{"formula": "Re2Co2Pd2GaAl", "sg": "P-4m2, No. 115", "xc": "PET-OMat-S (machine-learned potential)", "E_f [eV/atom]": 0.03}
{"formula": "CdHg4Se3Te2", "sg": "Cm, No. 8", "xc": "LDA", "remark": "doubtful: it includes the strain energy of another functional's geometry", "E_f [eV/atom]": -0.20}
{"formula": "Zn5In2Se8", "sg": "I-4m2", "xc": "GAM", "remark": "doubtful: it includes the strain energy of another functional's geometry", "E_f [eV/atom]": -0.48}
{"formula": "BaCa2NP", "sg": "P4/mmm, No. 123", "xc": "PBEsol", "E_f [eV/atom]": -0.89}
{"formula": "InFeI3", "sg": "C2/m, No. 12", "xc": "rev-vdW-DF2", "E_f [eV/atom]": -0.50}
{"formula": "KNa2Pb2Cl8", "sg": "P-1, No. 2", "xc": "PET-MAD-S 1.6 (machine-learned potential)", "E_f [eV/atom]": -1.58}
{"formula": "ZnHg3STe3", "sg": "Pmm2", "xc": "PBEsol", "E_f [eV/atom]": -0.21}
{"formula": "Pb4SSe2Te", "sg": "Cmme, No. 67", "xc": "PET-MAD-S 1.6 (machine-learned potential)", "E_f [eV/atom]": -0.62}
{"formula": "Ti4O5", "sg": "I4/m", "xc": "r2SCAN", "E_f [eV/atom]": -2.98}
{"formula": "Ga5AlP4Sb2", "sg": "Pmm2", "xc": "PET-OMat-S (machine-learned potential)", "E_f [eV/atom]": -0.30}
{"formula": "Sc6PtAl2", "sg": "P-62m, No. 189", "xc": "PBEsol", "E_f [eV/atom]": -0.50}
{"formula": "Mg2Ge2SbPAs2", "sg": "P1, No. 1", "xc": "HSE06", "E_f [eV/atom]": -0.28}
{"formula": "Li2TaO3", "sg": "C2/m, No. 12", "case": "chemically ordered, C2/m", "xc": "HSE06", "remark": "doubtful: it includes the strain energy of another functional's geometry", "E_f [eV/atom]": -2.48}
{"formula": "EuCuSF", "sg": "P4/nmm, No. 129", "xc": "r2SCAN", "remark": "doubtful: it includes the strain energy of another functional's geometry", "E_f [eV/atom]": -2.27}
{"formula": "C26H12F6N2S4", "sg": "P-1, No. 2", "xc": "PET-MAD-S 1.6+D3(BJ) (machine-learned potential)", "remark": "doubtful: the cell isn't fully relaxed", "E_f [eV/atom]": -0.26}
{"formula": "C4H12AgN2O6", "sg": "C2/c, No. 15", "xc": "vdW-DF-cx", "remark": "doubtful: it includes the strain energy of another functional's geometry", "E_f [eV/atom]": -0.60}
{"formula": "Hf4MoCN4", "sg": "I4mm, No. 107", "xc": "PBEsol", "E_f [eV/atom]": -1.48}
{"formula": "Hf4Sb2AsP", "sg": "P-3m1", "xc": "OFR2", "E_f [eV/atom]": -0.97}
{"formula": "Rb2VI5Br", "sg": "I4mm, No. 107", "xc": "PBEsol", "E_f [eV/atom]": -1.12}
{"formula": "Ta2Ir5RuSi4", "sg": "I4/mmm, No. 139", "xc": "vdW-DF2", "remark": "doubtful: it includes the strain energy of another functional's geometry", "E_f [eV/atom]": -0.29}
{"formula": "Pd3In4", "sg": "C2/m, No. 12", "xc": "r2SCAN", "E_f [eV/atom]": -0.47}
{"formula": "La3RuSn", "sg": "Pm-3m, No. 221", "xc": "SCAN", "E_f [eV/atom]": -0.57}
{"formula": "Al2SnS", "sg": "I-42d", "xc": "PBEsol", "E_f [eV/atom]": -0.27}
{"formula": "HfZr7B4N4", "sg": "Cm, No. 8", "xc": "r2SCAN", "E_f [eV/atom]": -1.39}
{"formula": "Sr2Ga2Se5", "sg": "Ima2, No. 46", "xc": "r2SCAN", "E_f [eV/atom]": -1.32}
{"formula": "Hf2CoNiSi2Ge2", "sg": "P1, No. 1", "case": "P1 chemical order, 38% hetero-pairs", "xc": "HSE06", "remark": "doubtful: it includes the strain energy of another functional's geometry", "E_f [eV/atom]": -0.45}
{"formula": "Ta2Nb2SiC2", "sg": "R3m, No. 160", "case": "R3m chemical order, 14% hetero-pairs", "xc": "PBEsol", "E_f [eV/atom]": -0.50}
{"formula": "CaPdMn", "sg": "Imma, No. 74", "xc": "r2SCAN", "remark": "not the ground state; doubtful: it includes the strain energy of another functional's geometry", "E_f [eV/atom]": -0.38}
{"formula": "ZrCo5Al2", "sg": "R-3m, No. 166", "xc": "r2SCAN", "remark": "doubtful", "E_f [eV/atom]": -0.34}
{"formula": "Cs6H2ClF3", "sg": "Cm, No. 8", "xc": "r2SCAN-L", "remark": "doubtful: it includes the strain energy of another functional's geometry", "E_f [eV/atom]": -1.80}
{"formula": "Nb4PbGaC2", "sg": "P-6m2, No. 187", "xc": "r2SCAN", "E_f [eV/atom]": -0.50}
{"formula": "Pb3Zn2Se2Te3", "sg": "Imm2, No. 44", "xc": "MS1", "remark": "doubtful: it includes the strain energy of another functional's geometry", "E_f [eV/atom]": -0.28}